{"compound": "a Si dangling bond (backed by two O and one Si) near the interface of SiO2 on Si0.75Ge0.25(110) strained to Si", "system": "1.4 Å into the amorphous SiO2 from interface 1, total charge 0, reaction: Si-H + HCl → Si-Cl + H2", "method": "r²SCAN", "remark": "one path at one site in one model; not checked against measurements", "initial state (IS) energy with the noninteracting neutral passivated defect and HCl gas molecule as the reference [eV]": 0.31, "relative energy of the transition structure (zero: neutral passivated defect alone + gaseous HCl) [eV]": 1.58, "reaction energy at infinite separation of reactants and products [eV]": -0.46}
{"compound": "Si28B6P4O75 model of BPSG with three B and two P for every 14 Si", "system": "reaction P-O + CH3OH → P-OCH3 + H-O of one molecule with one P-O bond, initial state with the molecule next to a single representative bond, d(P–O) = 1.57 Å, ∠P–O–Si = 123°, attacked P bonded to 4 O, leaving O to 1 P + 1 Si", "method": "r2SCAN+rVV10", "remark": "the glass is a bond-switching model", "net atomic charge on the attacked P (Bader) [e]": 3.78, "leaving O Bader charge [e]": -1.59, "Bader charge of the oxygen from the molecule [e]": -1.21, "Bader charge on the transferred H atom [e]": 0.66}
{"compound": "polar Pca2₁ phase of ZrO2 with 9.38 cat.% Y and 9.38 cat.% V", "system": "stress-free, single Zr26Y3V3O64 special quasirandom structure, collective polarization reversal through the nonpolar tetragonal intermediate", "method": "LDA", "remark": "not checked against measurements; the polar phase is strongly distorted", "ΔE_sw (switching barrier) [meV per formula unit]": 18.8, "relative energy of the reversed state (initial state = 0, dopants not redistributed) [meV per formula unit]": 11.4, "half the switched polarization along c [μC/cm2]": 44.0}
{"compound": "rutile TiO2 with 2 Ti replaced by Al and 1 oxygen vacancy in a supercell of 8 formula units", "system": "lowest-energy config. found, fully strained (110) epi film on MoO2, SG P1", "method": "LDA", "remark": "not checked against measurements; the film keeps a shear from its dopants' order", "imposed in-plane lattice strain via the basal cell edge (+ = tensile) [%]": 6.89, "in-plane strain imposed via lattice parameter c (positive = tensile) [%]": -5.78}